Calculated properties

Within PBEsol, GeSnSSe (space group R3m) is found to have a calculated occupied-unoccupied gap of 0.179 eV.
Within PBE+D4, Te at the Se position (6-fold site) in laitakarite (Bi4Se3) (doped at 1 in 12, biaxially strained by +0.8% in the (0001) plane) is found to have a calculated occupied-unoccupied gap of 0.072 eV.
Within PBE+D4, C substituting for N (next to 1 Si) in ZnSiN2 (space group R3m) (under -1.2% of biaxial strain in the (0001) plane (on the ordered crystal's own axes), 12.5% C) is found to have a calculated occupied-unoccupied gap of 0.000 eV.
Sb at the Zr position in ZrSiO4 (space group Imm2) (-1.5% biaxial strain in the (110) plane (indexed on the ordered cell), 12.5% Sb doping) was studied in PBE0, where its calculated occupied-unoccupied gap equals 2.735 eV, its total spin moment ms of the cell equals 1 Bohr magnetons and its maximum spin magnetic moment on a single atom equals 0.202 Bohr magnetons.